Computed values

With r2SCAN, we obtain for CdSbS2Cl (No. 62) a mean Bader charge (Cd) of 1.10 e, a mean Bader charge (Sb) of 1.33 e, a mean Bader charge (S) of -0.88 e and a mean Bader charge (Cl) of -0.66 e.
With r2SCAN, we obtain for Cu3SeS (No. 186) a mean Bader charge (Cu) of 0.51 e, a mean Bader charge (Se) of -0.72 e and a mean Bader charge (S) of -0.82 e.
Calculations on ordered Zr0.5Ti0.5Sb (No. 4) with r2SCAN yield a mean Bader charge (Zr) of 1.25 e, a mean Bader charge (Ti) of 1.13 e and a mean Bader charge (Sb) of -1.19 e.
Calculations on CsNaNpBr6 (No. 163) with r²SCAN+U yield a mean Bader charge (Cs) of 0.89 e, a mean Bader charge (Na) of 0.88 e, a mean Bader charge (Np) of 2.20 e and a mean Bader charge (Br) of -0.66 e.
Calculations on Mg2Rh3Sb (No. 65) with r2SCAN yield a mean Bader charge (Mg) of 1.60 e, a mean Bader charge (Rh) of -1.21 e and a mean Bader charge (Sb) of 0.44 e.
Calculations on Ho3FeB7 (No. 63) with r2SCAN yield a mean Bader charge (Ho) of 1.54 e, a mean Bader charge (Fe) of 0.38 e and a mean Bader charge (B) of -0.71 e.
Calculations on Cs2Pu2O7 (No. 12) with r²SCAN+U yield a mean Bader charge (Cs) of 0.90 e, a mean Bader charge (Pu) of 2.70 e and a mean Bader charge (O) of -1.03 e.
With r2SCAN, we obtain for YVGe (No. 129) a mean Bader charge (Y) of 1.45 e, a mean Bader charge (V) of 0.55 e and a mean Bader charge (Ge) of -2.01 e.
With r2SCAN, we obtain for La2Rh4PtSb3 (No. 115) a mean Bader charge (La) of 1.58 e, a mean Bader charge (Rh) of -0.67 e, a mean Bader charge (Pt) of -0.82 e and a mean Bader charge (Sb) of 0.12 e.
Calculations on C16Cl6F4 (P21/c) with r²SCAN+rVV10 yield a mean Bader charge (C) of 0.23 e, a mean Bader charge (Cl) of -0.16 e and a mean Bader charge (F) of -0.68 e.
Calculations on Fr3VOF5 (I4mm) with r²SCAN+U yield a mean Bader charge (Fr) of 0.93 e, a mean Bader charge (V) of 2.28 e, a mean Bader charge (O) of -1.02 e and a mean Bader charge (F) of -0.81 e.
Calculations on Hf6Co16Ge7 (Fm-3m) with r2SCAN yield a mean Bader charge (Hf) of 1.49 e, a mean Bader charge (Co) of -0.40 e and a mean Bader charge (Ge) of -0.36 e.
Calculations on Mg3Rh3Ga (No. 65) with r2SCAN yield a mean Bader charge (Mg) of 1.54 e, a mean Bader charge (Rh) of -1.62 e and a mean Bader charge (Ga) of 0.25 e.
With r2SCAN, we obtain for RbPbGaF6 (No. 149) a mean Bader charge (Rb) of 0.93 e, a mean Bader charge (Pb) of 1.61 e, a mean Bader charge (Ga) of 2.19 e and a mean Bader charge (F) of -0.79 e.
Calculations on π-ErBO3 with r2SCAN yield a mean Bader charge (Er) of 2.26 e, a mean Bader charge (B) of 2.44 e and a mean Bader charge (O) of -1.57 e.
Calculations on Tb8Rh5C12 (C2/m) with r2SCAN yield a mean Bader charge (Tb) of 1.75 e, a mean Bader charge (Rh) of -0.58 e and a mean Bader charge (C) of -0.92 e.
With r2SCAN, we obtain for K2B4O7 (No. 2) a mean Bader charge (K) of 0.88 e, a mean Bader charge (B) of 2.43 e and a mean Bader charge (O) of -1.64 e.
Calculations on CsTbSiS4 (No. 19) with r²SCAN+rVV10 yield a mean Bader charge (Cs) of 0.84 e, a mean Bader charge (Tb) of 1.99 e, a mean Bader charge (Si) of 2.71 e and a mean Bader charge (S) of -1.38 e.
With r2SCAN, we obtain for AcZn3N3 (No. 176) a mean Bader charge (Zn) of 0.94 e, a mean Bader charge (Ac) of 2.03 e and a mean Bader charge (N) of -1.62 e.
With r2SCAN, we obtain for Zr4NS5 (No. 12) a mean Bader charge (Zr) of 1.97 e, a mean Bader charge (N) of -2.00 e and a mean Bader charge (S) of -1.17 e.
With r²SCAN+rVV10, we obtain for ice XI (H2O) a mean Bader charge (H) of 0.64 e and a mean Bader charge (O) of -1.28 e.
With r2SCAN, we obtain for La3ScMg2 (No. 65) a mean Bader charge (La) of 0.51 e, a mean Bader charge (Sc) of -0.45 e and a mean Bader charge (Mg) of -0.54 e.
Calculations on K2NaYI6 (No. 146) with r²SCAN+rVV10 yield a mean Bader charge (K) of 0.85 e, a mean Bader charge (Na) of 0.87 e, a mean Bader charge (Y) of 1.99 e and a mean Bader charge (I) of -0.76 e.
Calculations on Rh6ZnAl5 (No. 65) with r2SCAN yield a mean Bader charge (Rh) of -1.81 e, a mean Bader charge (Zn) of 0.46 e and a mean Bader charge (Al) of 2.08 e.